DFT results

In3PAs2 (space group P3m1), (11-20) surface, 8.6 Å film by HSE06+D3(BJ) -> ionization energy 5.42 eV
CoNiAl2 (space group P21) by DFT (r2SCAN) -> E_form -0.47 eV/atom
Y2Sc3N5 (space group Immm), (010) surface, 9.3 Å film by DFT-PBEsol -> ionization energy 3.34 eV
TaTe₂ (space group P6₃mc), two-dimensional crystal, 2-layer-thick film by DFT (LDA) -> work function 5.20 eV
L12 Al₃Sc (111) surface, 9.4 Å thick layer by WC (remark: doubtful: it includes the strain energy of another functional's geometry) -> specific surface energy 1.38 J/m2
W2PtCuAl8 (space group P4/mmm), neutral W vacancy (next to 8 Al and 2 Pt), 24-atom cell by DFT-PBEsol -> density of electronic states g(E) within roughly 0.4 eV on either side of the Fermi level 0.361 states/eV per atom
chalcopyrite ZnSnP2 (space group I-42d), (110) surface, 4.0 Å film by PBE0@PBE -> calculated direct gap Eg,dir 2.918 eV [experimental value: bulk ZnSnP2 (chalcopyrite, I-42d): band gap = 1.45 eV]
Pt₃TeSSe₄ (space group Cm), neutral Te antisite on the Pt site (next to 2 S and 4 Se), supercell of 27 atoms by DFT (r2SCAN) -> density of electronic states g(E) within roughly 0.4 eV on either side of the Fermi level 0.249 states/eV per atom
CdHgZn3S5 (space group R3m), (11-20) surface, 3.9 Å film by PET-OMat-S (machine-learned potential) -> specific surface energy 0.21 J/m2
In₂SeTe (space group Cm) by PBE+D3(BJ) -> highest Gamma-point phonon wavenumber of the calculated cell 207.4 1/cm
WNbTe₄, two-dimensional crystal by MACE-MPA-0 (machine-learned potential) -> E_form -0.28 eV/atom
FeNiF4 (space group Cmmm) by DFT-PBEsol -> bulk elastic modulus 115 GPa